Calculated properties

## BaYLiAg (I4/mmm)
PBEsol results
aggregate compressional wave velocity V_P: 3.131 km s⁻¹
polycrystalline shear wave velocity: 1.717 km s⁻¹
elastic Debye temperature θ_D: 187.4 K